Computed values

compound, space group, system, functional, calculated band gap [eV], experimental value
nickel monogermanide (NiGe), P4/nmm, -4.5% biaxial (110) strain at constant perpendicular cell length, r²SCAN, 0.00, -
9R-ZnS, R3m, -, AM05, 2.22, "ZnS (sphalerite, F-43m): band gap = 3.6 eV (at Γ)"